compound  space group  method  bulk modulus [GPa]
Au$_2$InGaO$_4$  P$\bar{6}$m2  PBEsol  150
Ca2SiGeO6  Fm-3m  rigid-ion Morse (force field)  224
MgZnSn  F$\bar{4}$3m  PET-OMat-S (machine-learned potential)  41
KCdPO$_4$  I$\bar{4}$  MACE-MPA-0+D3(BJ) (machine-learned potential)  46
Co$_4$AlInGaGe  Pmm2  PET-OMat-S (machine-learned potential)  150
HfZrTa2Si2  Cm  PBEsol  180
Y$_3$HfZn$_4$  P4/mmm  PBEsol  78
NaAg$_3$TiS$_4$  P$\bar{4}$3m  PET-OMat-S (machine-learned potential)  34
IrCu  P4/nmm  PET-OMAD-S (machine-learned potential)  240
Sr2MgPbS4  P2/m  PBEsol  59
InAl$_4$As$_4$P  R3m  PET-MAD-S 1.6+D3(BJ) (machine-learned potential)  69
Cd3Be2Se2Te3  R3m  PET-OMAD-S (machine-learned potential)  49
MgAu$_2$S$_4$  I4$_1$/a  PBEsol  72
Ca$_2$AuP  Fm$\bar{3}$m  PET-MAD-S 1.6 (machine-learned potential)  54
Mg2TiCu  I4/mmm  PBEsol  71
TiSn2S4Se2  P-3m1  rVV10  37